Task: estimate the DFT (PBEsol) result for Zr<sub>2</sub>GeC MAX phase (under biaxial strain of +0.75% in the (0001) plane).
Answer: electronic DOS in a window of about ±0.2 eV centered on the Fermi energy 0.360 states/eV per atom, E<sub>strained</sub> − E<sub>unstrained</sub> 1.591 meV atom⁻¹ and mean in-plane stress σ<sub>∥</sub> (positive = tensile) 2.021 GPa

Q: What does DFT (LDA) give for orthorhombic ordered CaAl<sub>1.5</sub>Ga<sub>2.5</sub> (No. 38) (remark: doubtful: it includes the strain energy of another functional's geometry)?
A: The formation energy per atom is -0.3 eV per atom.